Simulation summary

Q: What does HSE06 with spin–orbit coupling give for the AlxGa1−xP (x = 0.5)/Al0.5625Ga0.4375As0.3125P0.6875 interface, coherently strained to (001)-oriented GaP?
A: The conduction band lineup (Al0.5625Ga0.4375As0.3125P0.6875 measured from Al0.5Ga0.5P) is -0.028 eV, the valence band lineup (Al0.5Ga0.5P measured from Al0.5625Ga0.4375As0.3125P0.6875) is -0.239 eV, the calculated bandgap of Al0.5Ga0.5P is 2.213 eV and the calculated bandgap of Al0.5625Ga0.4375As0.3125P0.6875 is 1.946 eV.